First-principles data

When a substrate-free ZrO2 film with a thickness of 6 cation layers, cut parallel to the (100) plane of the polar Pca21 crystal (polar axis ∥ c, uncapped, 1×2 cell, Zr-site Ga doping in the first subsurface cation plane, 2 Ga and 1 O vacancy per 51 Å²) is calculated with r²SCAN on r²SCAN+rVV10 geometries (remark: not checked against measurements; includes the doped film's leaving its phase), the solution energy (taking up β-Ga2O3 and giving off monoclinic ZrO2) is 0.381 eV per Ga and the change on doping in the vacuum-level step (face near the dopants minus far face) is -0.02 eV.